According to PW91, Y3In2Al3N8 (Cm, No. 8) ((001)-plane biaxial strain: -1.6%) (remark: doubtful) has an average electron effective mass of 0.49 m0.